DFT results

Calculations on wurtzite BP [P63mc] (-1.6% uniaxial strain along [11-20]) with PBEsol yield an energy relative to the unstrained cell of 3.848 meV/atom and a uniaxial stress, positive in tension of -6.702 GPa. Calculations on wurtzite aluminum nitride [P63mc, No. 186] (-0.8% biaxial strain in the (11-20) plane) with vdW-DF2 yield an energy relative to the unstrained cell of 1.782 meV/atom and a mean in-plane stress, positive in tension of -3.205 GPa. Calculations on ZrSe3 (zirconium triselenide) [P21/m, No. 11] (-3% biaxial strain in the (001) plane) with r²SCAN+D3(BJ) yield an energy relative to the unstrained cell of 18.67 meV/atom and a mean in-plane stress, positive in tension of -4.390 GPa. Calculations on Be3MgSeTe3 [R3m, No. 160] (-1.6% uniaxial strain along [0001]) with GFN1-xTB (tight binding) yield an energy relative to the unstrained cell of 2.831 meV/atom and a uniaxial stress, positive in tension of -2.611 GPa.